Calculated properties

optB88-vdW gives AlBN$_{2}$ in Amm2 (at 2 GPa) a m$_{e}$* of 0.67 m_0. PBEsol predicts that Li$_{2}$TaNbO$_{6}$ in R3 (-3% uniaxial strain along [0001]) has a mean atomic volume of 10.4 A^3/atom. PET-OMAD-S (machine-learned potential) predicts that InGaNSb in Pmc2$_{1}$ (-1% uniaxial strain along [001]) has an E(ε) − E(0) of 0.719 meV/atom and a σ (uniaxial, tension positive) of -1.088 GPa. EAM (force field) predicts that Ti$_{2}$WAl$_{9}$ in P4/mmm has a Hill-averaged shear modulus G$_{H}$ of 26.32 GPa, an E$_{Hill}$ of 70.76 GPa, an elastic stiffness c11 of 97.74 GPa, an elastic stiffness c12 of 60.85 GPa, an elastic stiffness c13 of 65.32 GPa and an elastic stiffness c33 of 104.8 GPa. rev-vdW-DF2 predicts that hexagonal GeSb2Te4 in R-3m has a calculated energy band gap of 0.00 eV. PBE+D3(BJ) gives TiMo$_{2}$NbS$_{8}$ in P3m1 (+2% biaxial strain in the (0001) plane, other dimensions held) a D(E) averaged from about 0.4 eV below to about 0.4 eV above E$_{F}$ of 0.322 states/eV per atom, an E(ε) − E(0) of 10.10 meV/atom and an average in-plane normal stress (+ tensile, − compressive) of 4.744 GPa. MACE-MPA-0 (machine-learned potential) gives SnOS in P213 a mean atomic volume of 16.0 A^3/atom. PBEsol gives CaPbTi2O6 in P4mm (remark: without LO-TO splitting) a maximum zone-center phonon frequency (no LO-TO splitting) of 787 cm-1.